a vacuum-separated Hf0.5Zr0.5O2 (101) slab containing 8 cation layers and constructed from the monoclinic structure (space group P21/c) (alternating Hf and Zr planes, bare surfaces) was studied in one-shot HSE06 on r²SCAN+rVV10 orbitals and geometries (remark: this method missed its lab check; the k-mesh can miss a band edge), where its ionization energy from the bulk VBM averaged over both surfaces equals 6.96 eV.